According to MACE-MPA-0 (machine-learned potential), rhombohedral Hg3CdS2Se2 (R-3m, no. 166) has an energy of formation of -0.14 eV per atom. At the DFT-LDA level, tetragonal PtPd2In (P4/mmm, no. 123) shows an energy of formation of -0.43 eV per atom. According to GGA-PBEsol, rhombohedral Hf3Mo2C2N3 (R3m, no. 160) has a volume of 11.1 Å³ per atom. At the MACE-MPA-0 (machine-learned potential) level, monoclinic PdPtCu2O4 (P2/m, no. 10) (under uniaxial strain of -3% in the [001] direction) shows a volume of 11.4 Å³ per atom. At the WC level, orthorhombic Ni3Pd (Imm2, no. 44) shows a density of states within about 0.2 eV of the Fermi level of 1.937 states/eV per atom, a mean Fermi velocity of 1.935 10⁵ m/s, a spin polarisation near the Fermi level of -82.43 % and a largest spin moment on one atom of 0.717 μB. According to GGA-PBEsol, hexagonal CaLa2Ag6 (P6/mmm, no. 191) (under uniaxial strain of -0.8% in the [11-20] direction) has a density of states within about 0.2 eV of the Fermi level of 0.794 states/eV per atom, an energy relative to the unstrained cell of 0.208 meV/atom and a uniaxial stress, positive in tension of -0.383 GPa. At the r2SCAN meta-GGA level, tetragonal FeIn2S4 (I-4, no. 82) shows an energy of formation of -0.67 eV per atom. According to GGA-PBEsol, Mn3ZnGe2 (P6/mmm) has a Poisson's ratio (Hill average) of 0.205, a longitudinal speed of sound in a polycrystal of 5.146 km/s, a transverse speed of sound in a polycrystal of 3.133 km/s and an elastic Debye temperature of 424.1 K. At the PET-OMat-S (machine-learned potential) level, trigonal InBN2 (P-3m1, no. 164) (remark: without LO-TO splitting) shows a top optical phonon of 1610 cm⁻¹. According to vdW-DF, orthorhombic HfCoGa2 (Cmcm, no. 63) (+2% (100) biaxial strain) has a calculated band gap of 0.00 eV. According to r2SCAN meta-GGA, rhombohedral TiWCSi (R3m, no. 160) (+1.2% (0001) biaxial strain) has a density of states within about 0.2 eV of the Fermi level of 0.651 states/eV per atom, a mean Fermi velocity of 3.719 10⁵ m/s, an energy relative to the unstrained cell of 2.030 meV/atom and a mean in-plane stress, positive in tension of 2.364 GPa. At the PET-OMat-S (machine-learned potential) level, tetragonal Pr2Fe2O3Se2 (I4/mmm, no. 139) (-3% (001) biaxial strain) shows an energy relative to the unstrained cell of 20.65 meV/atom and a mean in-plane stress, positive in tension of -6.339 GPa. According to r2SCAN meta-GGA, tetragonal NiAuCu2In8 (I4/mmm, no. 139) (remark: doubtful) has a density of states within about 0.4 eV of the Fermi level of 0.368 states/eV per atom. At the HISS level, LaY2O4 (Cmcm) (+1.5% biaxial strain in the (001) plane) shows an energy relative to the unstrained cell of 5.820 meV/atom and a mean in-plane stress, positive in tension of 4.259 GPa. According to TASK, orthorhombic CN (Pnnm, no. 58) has a hole mass (harmonic mean over directions) of 0.523 m_e. At the AK13 level, orthorhombic C5H3I2N (Fmm2, no. 42) (at p = 3 GPa) shows a hole mass (harmonic mean over directions) of 1.020 m_e.